Calculated properties

r²SCAN run on polar orthorhombic (Pca21) Hf0.5Zr0.5O2 with Ca on 3.12% of the cation sites and compensating vacancies on 1.56% of the O sites, (001) film at +2% biaxial strain, one quasi-random Zr16Hf15CaO63 cell, uniform polarization reversal with the polar and spacer layers swapping roles (remark: not checked against measurements) finished: polarization reversal barrier = 10.6 meV per formula unit, E_reversed − E_initial (dopants fixed in place) = 7.9 meV per formula unit, switched charge density along c divided by two (Ps) = 39.6 μC/cm2
rev-vdW-DF2 run on Si/Ti-terminated (131) surface of C54-type TiSi2 with an adsorbed CH3O layer (lattice constants a < b < c), surface cell area 1.11 nm² finished: surface work function at 0.9 adsorbates/nm² = 4.20 eV, Bader net charge per adsorbed species (mean) at 0.9/nm² = -0.51 e, surface work function at 2.7 adsorbates/nm² = 4.00 eV, Bader net charge per adsorbed species (mean) at 2.7/nm² = -0.52 e, surface work function at 5.4 adsorbates/nm² = 3.28 eV, Bader net charge per adsorbed species (mean) at 5.4/nm² = -0.68 e
transition-state theory on rev-vdW-DF2//r2SCAN+rVV10 run on bare Mo(110), reaction MoCl5 → MoCl4* + Cl* at a full inhibitor layer of methanesulfonic acid (bound by MeSO3H → CH3SO3* + ½ H2; 5.9 per nm²), 1.54 nm² cell, gas at 10 Pa (remark: not checked against measurements; each molecule is taken to wait as the bound ion; the adsorbed precursor is ionized, so this holds only at about one per cell; the inhibitors move aside, over an unknown barrier; the product can fall back, so it assumes a further step that takes 1 s; with estimated vibrations) finished: base-10 logarithm of the per-site net rate in s⁻¹ at 250 °C, assuming no competing reactions = -21.3, base-10 logarithm of the per-site net rate in s⁻¹ at 400 °C, assuming no competing reactions = -19.7, base-10 logarithm of the per-site net rate in s⁻¹ at 550 °C, assuming no competing reactions = -18.7
HSE06-D3(BJ) on r2SCAN+rVV10 geometries run on one N atom on free-standing monolayer h-BN with a single N vacancy, the relaxed defect's two sides differ, and one is called the upper, where it lands from above finished: theoretical Γ-point band gap (71-atom sheet supercell) = 5.65 eV
transition-state theory on HSE06-D3(BJ)//r2SCAN+rVV10 run on fluorinated α-Al2O3(0001), with 15.3 bridging F per nm², etch step *AlF3 + *O + HF(g) + HF(g) → *AlF3-F + *O-H + HF(g) (HF splitting its H-F bond over AlF3 and O, with a second HF as the proton's relay), 1.37 nm² surface cell (remark: not checked against measurements; a lower path may exist; a surface atom is also pulled from its site) finished: lg(k/s⁻¹) at 25 °C, reactant already adsorbed = -52.8, lg(k/s⁻¹) at 250 °C, reactant already adsorbed = -25.8, lg(k/s⁻¹) at 600 °C, reactant already adsorbed = -11.5
optB88-vdW on rev-vdW-DF2 geometries run on (101) face of α-cristobalite (SiO2) bearing 4.9 single silanol groups per square nanometre, ordered monolayer of the silanetriol C11H26O4Si (O-H* + R-Si(OH)3 → O-Si(OH)2R* + H2O, R = 11-hydroxyundecyl), molecular coverage 4.9 nm⁻², 2 per periodic cell (remark: not checked against measurements; the silanes aren't cross-linked) finished: grafting energy per molecule from the vapour onto the ungrafted surface (favourable when negative) = -2.15 eV
r2SCAN+rVV10 run on charge-compensated La/Ce co-doped polar orthorhombic ZrO2 (Pca2_1) with La on 6.25% and Ce on 3.12% of cation sites and vacancies on 1.56% of O sites, zero pressure, single Zr29La2CeO63 SQS realization, uniform (no nucleation or domain walls) switching via Pbcm with through-plane O displacement past the cations (remark: not checked against measurements) finished: polarization reversal barrier = 120.8 meV per formula unit, E_reversed − E_initial (dopants fixed in place) = -1.0 meV per formula unit, switched charge density along c divided by two (Ps) = 68.2 μC/cm2
HSE06 (partly with r2SCAN force constants) + T-matrix and Boltzmann transport run on zinc-blende aluminum arsenide (space group F-43m), Mo_Al defect, charge state +1, 2 unpaired electrons, free-carrier scattering neglected, defect concentration 1 × 10²⁰ cm⁻³ (remark: the same calculation in r2SCAN missed its lab check on dopants that give free carriers; the defect's scattering is probably a little low; leaves out scattering by the defect's spin or reorientation) finished: lattice thermal conductivity κL at 300 K for a boundary mean free path of 20 nm = 7.25 W m⁻¹ K⁻¹, lattice thermal conductivity κL at 300 K for a boundary mean free path of 100 nm = 15.3 W m⁻¹ K⁻¹, lattice thermal conductivity κL at 300 K for a boundary mean free path of 1000 nm = 27.3 W m⁻¹ K⁻¹
LAK with a full core hole on r2SCAN geometries run on amorphous indium gallium zinc oxide with an atomic ratio of In:Ga:Zn = 2:1:1, O atom (neighbours Zn at 1.88 Å (which has 4 O), In at 2.15 Å (5 O), In at 2.19 Å (5 O)), melt-quench model no. 4, without defects, 1 eV smearing, energy calibration from the experimental ZnO peak position (remark: not checked against measurements; a learned potential made the glass) finished: oxygen K-edge photoabsorption cross section at peak 1 of 4 = 1.08 Mb, absolute height of the 2nd of 4 peaks in the oxygen K-edge absorption spectrum = 0.65 Mb, O K-edge XAS peak height (absolute cross section, 3rd of 4 peaks) = 0.50 Mb, O K-edge NEXAFS peak height (absolute cross section, 4th of 4 peaks) = 0.40 Mb
ωB97M-V//r2SCAN+rVV10 run on GaMe3 adsorbed on bare rutile SnO2(110), coverage 0.78 per nm², intact (remark: not checked against measurements; depends on the slab's thickness; at best metastable, as a reacted form is lower in r2SCAN+rVV10) finished: adsorption energy, negative when adsorption is favourable = -1.28 eV
r2SCAN+rVV10//rev-vdW-DF2 run on adsorbed SiHI on the Si-terminated (011) surface of MnP-type RhSi (axis convention b < a < c) (remark: the same calculation in rev-vdW-DF2 missed its lab check) finished: formation energy relative to SiH4(g), HI(g) and H2(g) = -2.18 eV
r2SCAN+rVV10 run on otherwise H-covered (000-1) surface of 4H-SiC, reaction PH2* → PH* + H* (decomposition of an adsorbed fragment; the group's H moves to a surface C atom that is two bonds from its site) at two neighbouring top atoms (C-PH2 and bare C), 0.98 nm² surface cell finished: zero-point correction to the activation barrier = -0.10 eV, zero-point vibrational contribution to the energy of reaction = 0.03 eV
LAK on r2SCAN geometries run on amorphous In-Ga-Zn oxide (In:Ga:Zn = 5:1:6), O atom (of a hydroxyl; neighbours Zn at 2.02 Å (which has 4 O), In at 2.13 Å (5 O), In at 2.52 Å (6 O); H at 1.014 Å; 1.01 Å from the defect) at interstitial H (charge +1; as a hydroxyl; nearest metals Zn at 2.5 Å, In at 2.5 Å, Ga at 2.6 Å, Zn at 2.7 Å and Zn at 3.0 Å) (remark: such values missed their lab check; a learned potential made the glass; includes a lasting rearrangement of the glass; the sign means little, as η is near 1) finished: ¹⁷O C_Q = -3.61 MHz, asymmetry parameter η of the electric field gradient tensor = 0.90
r²SCAN run on H interstitial in an Pt(111)-electroded amorphous Al2O3 stack, at interface 1, 1.1 Å away from the last atomic plane of the electrode, 9.9×10¹³ cm⁻² (remark: one site in one model) finished: number of electrons the electrode gains from the defect, from Bader analysis = -0.03, d_min of the H atom (bond to Pt) = 1.73 angstrom, Bader effective charge of the H atom (negative = electrons gained) = -0.01 e
r2SCAN-D4//ωB97X-D3(BJ) run on dissociation of MoH2Cl3 into MoH2Cl2 and Cl in the gas phase (remark: not checked against measurements) finished: D_0 = 3.39 eV
LDA run on monoclinic (P21/c) HfO2 with Zr on 25% of the cation sites, stress-free, one quasi-random Hf24Zr8O64 cell finished: ⟨ε^S⟩, static relative permittivity = 18.0, minimum principal static dielectric constant (clamped, constant strain) = 14.6, ε2^S (static, ε1^S ≤ ε2^S ≤ ε3^S, principal values) = 18.6, greatest principal value of the static relative permittivity tensor at zero strain change = 20.6